First-principles data

* GaLiSi2O6 clinopyroxene (space group C2/c), tin-for-gallium substitution: HSE (remark: The perfect crystal gains by a distortion that a defect or a carrier set off in another calculation, so it is probably unstable at 0 K, and these numbers are for the undistorted form) transition level above valence band (+1/-1) 5.02 eV, transition level below conduction band (+1/-1) 1.50 eV
* tetragonal barium titanate, tungsten-for-titanium substitution: HSE (remark: further charges may be stable; By its imaginary polar vibration the perfect crystal would distort at 0 K, and these numbers are for the undistorted form) transition level above valence band (+2/+1) 2.89 eV, transition level below conduction band (+2/+1) 0.46 eV
* ordered Sn0.75Ge0.25O2 (space group Immm), chlorine-for-oxygen substitution, 4h position, fractional coordinates 0, 0.2, 0.5: HSE transition level above valence band (+1/0) 2.87 eV, transition level below conduction band (+1/0) 0.02 eV
* Zr3O3N2 (space group Cmcm), vacancy on the nitrogen sublattice: DD-RSH-CAM transition level above valence band (+3/+2) 2.09 eV, transition level below conduction band (+3/+2) 2.72 eV